{"formula": "cubic MgCdAl4S8", "sg": "F-43m", "xc": "DFT-r2SCAN", "hole eff. mass (directional harmonic avg.) [m0]": 0.866}